1. Cu2HgSnTe4 in I-42m, Mo substituting for Hg, 1 in 4: GGA-PBEsol ΔE_sub 2.1 eV
2. monoclinic lead titanate in P21/m, Bi_Pb center, site fraction 1/6: GGA-PBEsol net spin magnetic moment per cell 1 Bohr magnetons, largest single-site spin moment (m_max) 0.123 Bohr magnetons
3. Y2Cr2CSi2 in C2/m, Sb substituting for Si, 1 in 8: HSEsol density of states N(E) averaged over approximately EF ± 0.4 eV 0.326 states/eV per atom
4. MnAl5 in P6322: PET-OMat-S (machine-learned potential) incompressibility 98 GPa
5. CsYIn2Br6 in R3, neutral In vacancy (site 2 of 2), 30-atom cell, from the pure elements: GGA-PBEsol E_form 0.6 eV
6. orthorhombic Ag14GaSn in Amm2, neutral V_Ag center (site 6 of 7), 32 atoms per supercell: DFT-LDA density of states N(E) averaged over approximately EF ± 0.4 eV 0.290 states/eV per atom
7. tetragonal Ga2Al3N5 in I4/mmm, (1 1 0)-oriented surface, 8.2 Å thick film: BLYP electron affinity χ 2.7 eV
8. tetragonal ZrTiSi in I4/mmm, (0 0 1)-oriented surface, 7.3 Å thick film: r²SCAN average nearest-neighbor distance 2.698 Å, film thickness (nucleus to nucleus) 4.984 Å, minimum distance between any two atoms 2.672 Å
9. monoclinic ZrSnSSe3 in Pm, two-dimensional (2D) nanosheet, layer count 1: MS0 (remark: doubtful) ionization energy 6.2 eV
10. antimony trisulfide, neutral V_S center (3-fold site) in a sheet, 30-atom supercell, Sb-rich conditions: PET-OMat-S (machine-learned potential) E_form 1.0 eV
11. tetragonal chromium nitride in I4/mmm, H_N center, site fraction 1/16: GGA-PBEsol density of states N(E) averaged over approximately EF ± 0.4 eV 0.538 states/eV per atom, net spin magnetic moment per cell 0.000 Bohr magnetons, largest single-site spin moment (m_max) 2.027 Bohr magnetons
12. hexagonal PtAg3 in P-6m2: EAM (force field) C44 28.86 GPa, polycrystalline Poisson's ratio ν (Hill average) 0.356
13. orthorhombic Ba4GeP in Fddd, neutral V_Ge center, 24 atoms per supercell: HSE03 density of states N(E) averaged over approximately EF ± 0.4 eV 0.636 states/eV per atom
14. tetragonal MgPt8 in I4/mmm: HISS density of states N(E) averaged over approximately EF ± 0.2 eV 0.643 states/eV per atom
15. monoclinic Na3VBr6 in C2: HSEsol (remark: doubtful) calculated widest band gap in the vicinity of the Fermi level 2.609 eV
16. cubic lithium hexahydridoplatinate(IV) in Fm-3m, (1 1 1)-oriented surface, 15.3 Å thick film: HSE ionization energy 6.8 eV
17. stannite Cu2CdSnSe4 in I-42m, Mn substituting for Cu, 25% Mn: GGA-PBEsol (remark: doubtful: the moment doesn't fit the electron count, so bands are partly filled on this k-mesh) net spin magnetic moment per cell 4.311 Bohr magnetons, largest single-site spin moment (m_max) 3.979 Bohr magnetons
18. tetragonal Pd5SnSe in P4/mmm, Mn_Sn center, site fraction 1/4: GGA-PBEsol density of states N(E) averaged over approximately EF ± 0.4 eV 0.519 states/eV per atom, spin polarization near EF -1.37 %, net spin magnetic moment per cell 4.751 Bohr magnetons, largest single-site spin moment (m_max) 4.180 Bohr magnetons
19. orthorhombic Ca3MgO4 in Pmmm, Au_Mg center, site fraction 1/4: GGA-PBEsol net spin magnetic moment per cell 1 Bohr magnetons, largest single-site spin moment (m_max) 0.445 Bohr magnetons
20. Sc3ZnGa3Ge2 in P-62m, (10-10) surface, 5.9 Å film: r²SCAN specific surface energy 1.0 J/m^2
21. monoclinic HfTi7N8 in C2/m, Zr_Ti center (site 4 of 4), site fraction 1/21: r²SCAN density of states N(E) averaged over approximately EF ± 0.4 eV 0.410 states/eV per atom
22. MnFePtAl3 in I4/mmm: PBEsol+DMFT largest long-lived d-shell local moment in the paramagnetic state 1.570 Bohr magnetons, largest instantaneous d-shell magnetic moment 2.313 Bohr magnetons, m*/m_band 2.489
23. monoclinic CaAg3Ga3 in P21/m, (0 1 0)-oriented surface, 6.5 Å thick film: GGA-PBEsol specific surface energy 0.9 J/m^2
24. trigonal TiNbCAs in P-3m1, neutral C_Ti center, 32 atoms per supercell: optB88-vdW density of states N(E) averaged over approximately EF ± 0.4 eV 0.412 states/eV per atom
25. rhombohedral InGa3PAs3 in R3m, (11-20)-oriented surface, 8.1 Å thick film: HSE ionization energy 5.5 eV
26. tetragonal Ba2SrAlO in P4/mmm: AM05 (remark: doubtful: it includes the strain energy of another functional's geometry) mixing energy relative to Ba3AlO and Sr3AlO in the Pm-3m structure 3.779 meV per atom
27. tetragonal Ta2Pt in I4/mmm, (1 0 1)-oriented surface, 13.7 Å thick film: EAM (force field) specific surface energy 2.0 J/m^2
28. L12 Ni3Sn in Pm-3m, Zn substituting for Sn, 1 in 8: DFT-LDA (remark: doubtful: it includes the strain energy of another functional's geometry) ΔE_sub 0.5 eV
29. Ti2NbPd9 in P4/mmm: GGA-PBEsol density of states N(E) averaged over approximately EF ± 0.4 eV 1.176 states/eV per atom
30. tetragonal Ba2SeTe in P4/mmm, neutral V_Te center, 32-atom host supercell, chemical potentials taken from the elemental phases: r2SCAN+rVV10 E_form 4.5 eV
31. orthorhombic CaGe2O5 in Pbam, Te_Ge center (6-fold site), site fraction 1/8: HSE calculated widest band gap in the vicinity of the Fermi level 2.941 eV, calculated energy gap between occupied and unoccupied states 2.941 eV
32. orthorhombic Ba2PbF6 in Immm, (1 0 0)-oriented surface, 6.4 Å thick film: DFT-LDA (remark: doubtful: it includes the strain energy of another functional's geometry) specific surface energy 0.6 J/m^2